1. Sc3Al2InN6 (P1), P1 configuration: LAK (remark: doubtful: it includes the strain energy of another functional's geometry) energy relative to the Cm ordering -5.547 meV per atom
2. TiWO5 (Pmm2), using the HfWO5 cell parameters: r²SCAN theoretical lowest direct band-gap energy E_dir 1.806 eV